First-principles data

Crystal	Symmetry	Functional	Volume [Å³ per atom]
Rb3Li2Mn3O8	P2, #3	r2SCAN+U	17